First-principles data

Calculations on ordered BaTe0.25Se0.75S [Cm, No. 8] with HSE06+D3 yield an energy relative to the composition-weighted average of BaSeS and BaTeS in their Cmcm forms of 1.299 meV per atom.